First-principles data

With DFT-r2SCAN, we obtain for missing O atom near the interface of amorphous ZrO2 with amorphous Al2O3 (site in the amorphous ZrO2 film, 0.6 Å off interface 2, bonds to 1 aluminum and 3 zirconium) (remark: one site in one model; a metastable level in HSE06; the same calculation in HSE06 missed its lab check) an E_t − E_v (+1/0), a-ZrO2 of 2.82 eV.